* orthorhombic WMo3N2(100) surface (#44), d_slab = 8.4 Å: MACE-MPA-0 (machine-learned potential) surface energy per unit area 2.01 J/m^2
* C49 TiSi2 (Cmcm), (001) surface, 9.0 Å film: PBEsol (remark: doubtful: it includes the strain energy of another functional's geometry) surface energy per unit area 1.87 J/m^2
* orthorhombic VNbS4(010) surface (#65), d_slab = 16.6 Å: vdW-DF-cx (remark: doubtful: it includes the strain energy of another functional's geometry) surface energy per unit area 0.55 J/m^2
* orthorhombic HfNiSi2(100) surface (#31), d_slab = 5.8 Å: PBE surface energy per unit area 1.40 J/m^2
* orthorhombic In2GaAsSb2(010) surface (#44), d_slab = 11.4 Å: r²SCAN surface energy per unit area 0.29 J/m^2
* hexagonal niobium disilicide(0001) surface, d_slab = 6.6 Å: LDA (remark: doubtful: it includes the strain energy of another functional's geometry) surface energy per unit area 2.61 J/m^2
* Sc2TaNbO8 (Cmmm), (010) surface, 3.5 Å film: MACE-MPA-0 (machine-learned potential) surface energy per unit area 0.89 J/m^2
* orthorhombic Ru2PAs(010) surface (#26), d_slab = 19.4 Å: PET-OMat-S (machine-learned potential) surface energy per unit area 1.85 J/m^2
* orthorhombic CoCuGeSi(010) surface (#31), d_slab = 5.6 Å: PBE surface energy per unit area 1.38 J/m^2
* ZrTiSi2 (Pmc21), (010) surface, 15.4 Å film: PW91 (remark: doubtful: it includes the strain energy of another functional's geometry) surface energy per unit area 2.22 J/m^2
* matlockite-type barium hydride chloride(100) surface, d_slab = 6.6 Å: PBE+D3 (remark: doubtful: it includes the strain energy of another functional's geometry) surface energy per unit area 0.60 J/m^2
* rhombohedral In2GaAlSb4(11-20) surface (#160), d_slab = 6.8 Å: revPBE (remark: doubtful: it includes the strain energy of another functional's geometry) surface energy per unit area 0.37 J/m^2
* orthorhombic Sr3As4(010) surface (#43), d_slab = 8.9 Å: rev-vdW-DF2 (remark: doubtful: it includes the strain energy of another functional's geometry) surface energy per unit area 0.65 J/m^2
* hcp cesium(0001) surface, d_slab = 4.4 Å: PBEsol (remark: doubtful: it includes the strain energy of another functional's geometry) surface energy per unit area 0.07 J/m^2
* GeSiO4 (C2221), (110) surface, 15.2 Å film: PBE surface energy per unit area 0.92 J/m^2
* cristobalite-like germanium diselenide(110) surface (#122), d_slab = 8.2 Å: PBEsol surface energy per unit area 0.53 J/m^2
* CaMnSi (P4/nmm), (100) surface, 9.8 Å film: PBE+D2 (remark: doubtful: it includes the strain energy of another functional's geometry) surface energy per unit area 1.50 J/m^2
* rhombohedral Al2NP(11-20) surface (#166), d_slab = 6.3 Å: PET-OMat-S (machine-learned potential) surface energy per unit area 0.33 J/m^2
* orthorhombic TiVGe4(110) surface (#22), d_slab = 8.5 Å: MACE-MPA-0 (machine-learned potential) surface energy per unit area 1.58 J/m^2
* InAlNSb (P3m1), (11-20) surface, 7.8 Å film: PBEsol surface energy per unit area 0.22 J/m^2
* monoclinic TaW2Mo(001) surface (#15), d_slab = 9.0 Å: r2SCAN+rVV10 (remark: doubtful: it includes the strain energy of another functional's geometry) surface energy per unit area 3.47 J/m^2
* trigonal Cd2SSe(11-20) surface (#156), d_slab = 8.4 Å: PET-MAD-S 1.6 (machine-learned potential) surface energy per unit area 0.35 J/m^2
* rock-salt hafnium nitride(001) surface, d_slab = 9.1 Å: SevenNet-l3i5 (machine-learned potential) surface energy per unit area 1.33 J/m^2
* trigonal K2PtF6 (potassium hexafluoroplatinate(IV)) (#164), (10-10) surface plane, d_slab = 10.2 Å: r²SCAN (remark: doubtful: it includes the strain energy of another functional's geometry) surface energy per unit area 0.24 J/m^2
* Rh2O3(II)-type aluminum oxide(100) surface, d_slab = 14.2 Å: r²SCAN (remark: doubtful: it includes the strain energy of another functional's geometry) surface energy per unit area 1.53 J/m^2 [experiment: Al2O3 (phase not stated): mean surface energy = 0.905 J/m² (face)]
* tetragonal NiAg3(110) surface (#123), d_slab = 8.0 Å: LDA (remark: doubtful: it includes the strain energy of another functional's geometry) surface energy per unit area 1.51 J/m^2
* trigonal GeSi4C(11-20) surface (#156), d_slab = 7.2 Å: PBE (remark: doubtful: it includes the strain energy of another functional's geometry) surface energy per unit area 0.81 J/m^2
* orthorhombic tridymite (SiO2) (C2221), (110) surface, 4.4 Å film: BKS (force field) surface energy per unit area 1.39 J/m^2 [experiment: SiO2 (amorphous): mean surface energy = 0.26 J/m² (296 K, total surface energy, anhydrous, heat of solution)]
* FeCoPt2 (Pmmm), (110) surface, 6.5 Å film: EAM (force field) surface energy per unit area 2.45 J/m^2
* monoclinic HfZr2N3(100) surface (#11), d_slab = 16.8 Å: MACE-MPA-0 (machine-learned potential) surface energy per unit area 2.34 J/m^2
* zinc-blende gallium nitride(110) surface, d_slab = 9.5 Å: PBEsol surface energy per unit area 1.95 J/m^2
* orthorhombic ZnSn2O5(001) surface (#63), d_slab = 10.4 Å: rigid-ion Morse (force field) surface energy per unit area 1.99 J/m^2